When the reaction Ir(MeCp)(cod)* → Ir(cyclo[CCH2CH2CHCHCH2CH2CH])(MeCp)* + H* on Ir(111) precovered with 5.6 CO per nm² (1.61 nm² cell, cod: 1,5-cyclooctadiene) is calculated with harmonic transition-state theory on optB88-vdW//rev-vdW-DF2 (remark: the same calculation in rev-vdW-DF2 missed its lab check on clean surfaces' barriers; may be too fast, as any rise to the separated fragments isn't counted), the log10(k1/s⁻¹), forward step, T = 200 °C is 7.2, the log10(k1/s⁻¹), forward step, T = 300 °C is 8.3 and the log10(k1/s⁻¹), forward step, T = 400 °C is 9.0.
We ran harmonic transition-state theory on RPBE//rev-vdW-DF2 on the reaction MoOCl3* → MoCl3* + O* on Mo(110) precovered with 10.7 CO per nm² (1.12 nm² cell) (remark: an adsorbed state may be short-lived; it may split as it lands; the saddle has no imaginary mode on a rigid slab; an earlier saddle may be higher; may be too fast, as any rise to the separated fragments isn't counted; the reactant is unbound in this method, so this means little) and found that its log10(k1/s⁻¹), forward step, T = 200 °C is 10.1, its log10(k1/s⁻¹), forward step, T = 300 °C is 10.5 and its log10(k1/s⁻¹), forward step, T = 400 °C is 10.7.
When HCOOH(ads) → CHOH(ads) + O(ads) on Ru(0001) at a CH2CHCHCH2 precoverage of 2.0 nm⁻² (1.02 nm² cell) is calculated with harmonic transition-state theory on r2SCAN+rVV10//rev-vdW-DF2 (remark: the same calculation in rev-vdW-DF2 missed its lab check on clean surfaces' barriers), the log10(k1/s⁻¹), forward step, T = 200 °C is 4.1, the log10(k1/s⁻¹), forward step, T = 300 °C is 5.6 and the log10(k1/s⁻¹), forward step, T = 400 °C is 6.6.